Computed values

With HSE06 on r²SCAN geometries, we obtain for an O atom (bonded to 1 In and 3 Zn; 2.98 Å from the defect) at an O vacancy (charge 0; the missing O was bonded to 2 Ga and 1 Zn; nearest metals Ga at 1.4 Å, Ga at 1.4 Å, Zn at 2.1 Å, In at 3.1 Å and Zn at 3.2 Å) in amorphous In-Ga-Zn oxide (In:Ga:Zn = 1:1:2) (remark: such values missed their lab check; a learned potential made the glass) a ¹⁷O quadrupole coupling constant (C_Q) of 2.74 MHz.

With transition-state theory on HSE06-D3(BJ)//r²SCAN+rVV10, we obtain for the reaction SiH4(g) → SiH3* + H* (dissociative adsorption) at the two atoms of the upper terrace's last dimer (bare Si and bare Si) on adsorbate-free Si(001)-2×1 with SB steps in the rebonded configuration (4.73 nm² slab cell) (remark: r2SCAN+rVV10 missed its lab check on barriers; the steps were kept buckled, though a level form with spins is lower in some methods) a log₁₀ of the rate of crossing the barrier from the gas, per free site, in s⁻¹, at p = 1 Torr and T = 400 °C of 3.8, a log₁₀ of the rate of crossing the barrier from the gas, per free site, in s⁻¹, at p = 1 Torr and T = 600 °C of 3.7, a log₁₀ of the rate of crossing the barrier from the gas, per free site, in s⁻¹, at p = 1 Torr and T = 800 °C of 3.6, a log₁₀ of the rate of crossing the barrier from the gas, per free site, in s⁻¹, at p = 1 Torr and T = 1000 °C of 3.6, a common logarithm of the rate constant in s⁻¹ for the adsorbed reactant to cross the barrier at 400 °C of 8.9 and a common logarithm of the rate constant in s⁻¹ for the adsorbed reactant to cross the barrier at 600 °C of 9.5.

With LDA, we obtain for Y-doped wurtzite Al₀.₆₇Sc₀.₃₃N with Y on 8.33% of cation sites ((0001) film, -1% biaxial strain, one Al₂₈Sc₁₆Y₄N₄₈ SQS) (remark: the same calculation in r2SCAN+rVV10 missed its lab check) an ε∞,⊥ of 5.65 and an ε∞,∥ of 5.86.

With r²SCAN with HSE06 band edges, we obtain for H in an interstitial position (Hᵢ) in O₆Pb₂TiZr [R3m] (growth conditions chosen to minimise the dopant's formation energy, H chemical potential -0.71 eV referenced to the element) (remark: a lower state may be missing; not checked against measurements) a charge-state +1 formation energy (EF at the VB maximum) of -1.22 eV, a charge-state -1 formation energy (EF at the VB maximum) of 5.04 eV and a midgap formation energy of 0.72 eV.

Calculations on Cs-I (r2SCAN-relaxed structure) with r²SCAN+SOC yield an average Fermi velocity of 6.34 ×10⁵ m/s.

Calculations on hydrogen interstitial defect in amorphous In-Ga-Zn oxide of metal composition In:Ga:Zn = 3:1:1 (q = +1, O–H group with O–In = 2.18, 2.21, 2.44 Å and H···O = 1.65 Å to the next O) with r²SCAN (remark: a learned potential made the glass; this method's wavenumbers just missed their lab check) yield a ν_O-H (harmonic) of 3086 1/cm, an O-H bond length of 0.994 angstrom and a Bader charge of H of 0.59 e.

With ωB97X-D3(BJ), we obtain for gaseous ZnHCl⁺ (doublet, cation of: chlorohydridozinc) a ZPE of 0.180 eV.

Calculations on a C atom (in a molecule with no bond to the surface; bonded to 2 H, O and C) of intact adsorbed BuOH on low-cristobalite SiO₂ (101) facet terminated by single silanols at 4.9/nm² (θ = 0.61 nm⁻²) with r²SCAN on r²SCAN+rVV10 geometries yield a net Bader charge of the carbon atom in the ground state of 0.52 e, a QTAIM charge of C in the presence of the core hole, including the hole's charge of -0.56 e and an extra electrons in the adsorbate's Bader volumes with the core hole relative to the ground state (overestimate of charge transfer) of 0.07.

With HISS, we obtain for a Ga vacancy near the interface of Al2O3 on GaN(0001) (6.1 Å into the GaN from interface 1, the Ga face, (0001), of GaN against Al2O3, at a site bonded to 4 N, Fermi level at the VBM of GaN, against α-Ga) (remark: one site in one model; a broken-symmetry spin state; a hybrid's energy for a metal is a doubtful reference; not checked against measurements) a defect formation energy in charge state +1 of 6.74 eV.

Calculations on interstitial He in Ni [Fm-3m] (ferromagnetic, under 1 bar of He, if no compound forms) with RPBE (remark: not checked against measurements) yield a common logarithm of the equilibrium He-to-host atom ratio in solid solution at 100 °C of -69.0, a common logarithm of the equilibrium He-to-host atom ratio in solid solution at 400 °C of -40.8 and a common logarithm of the equilibrium He-to-host atom ratio in solid solution at 800 °C of -27.6.

With PBEsol on r²SCAN+rVV10 geometries, we obtain for a substrate-free Hf₀.₅Zr₀.₅O₂ film 6 cation layers thick, cut parallel to the (1̄11) plane of the monoclinic P21/c crystal (Hf and Zr in alternate planes, bare, doped with 2 N for O and 1 O vacancy per 44 Å² cell, dopants in the second cation layer) (remark: the same calculation in r2SCAN+rVV10 missed its lab check; includes a move of the O vacancy to the surface) a segregation energy (mid-slab reference, negative values favourable) of -0.436 eV per N.

With ωB97M(2) with measured sublimation enthalpies, we obtain for the reaction Ru(Me-amd)2(CO)2(g) + 10 H2O(g) → Ru(s) + 6 CO2(g) + 4 HCN(g) + 17 H2(g) (Me-amd: N,N'-dimethylacetamidinate) (remark: the same calculation in ωB97M-V missed its lab check) a ΔrH(298 K) of 9.23 eV.

With RPBE//rev-vdW-DF2, we obtain for the reaction Al(C2H5)(dmap)* → Al(C2H5)* + dmap* on Al/Ni-terminated NiAl(110) (dmap: 1-dimethylamino-2-propoxide) (remark: this method puts whole depositions too far uphill) a reaction energy E_rxn, non-interacting separate adsorbates of 0.88 eV.

Calculations on an O atom (bonded to 2 In and 2 Zn; 3.58 Å from the defect) at an O vacancy holding one H (charge +1; as H on metal; the missing O was bonded to 2 In and 2 Zn; nearest metals Zn at 1.9 Å, In at 2.1 Å, In at 2.3 Å, Zn at 2.9 Å and Zn at 3.5 Å) in amorphous In-Zn oxide (In:Zn = 1:2) with r²SCAN (remark: not checked against measurements; a learned potential made the glass; without the cell's charged background, about 0.2 eV higher per unit of positive charge; with the core hole its sign may differ) yield an initial-state oxygen 1s core-electron binding energy minus its mean value in the film without defects of 0.19 eV and an O 1s binding energy shift without final-state effects, relative to the same atom in the absence of the defect of 0.04 eV.

With r²SCAN+rVV10, we obtain for initially bare RuAl(110), after adsorbing 16.0 N per nm² (1.00 nm² cell) (remark: a rebuilt layer, which a real surface needn't reach; from a provisional projection; r2SCAN+rVV10's magnetism here may be an artefact) a mean ICOHP of the intact Al–Ru back bonds before modification, for surface Al bonded to 1 N of the added atoms of -1.71 eV and a final-state average ICOHP of the unbroken back bonds to Ru of surface Al atoms having 1 added N neighbors of -1.51 eV.

With ωB97M-V//r²SCAN+rVV10, we obtain for 1,2,4-triazole adsorbed on bare Cu2O(111) (undissociated, 0.81 molecules/nm²) an energy of adsorption, negative when adsorption is favorable of -2.09 eV.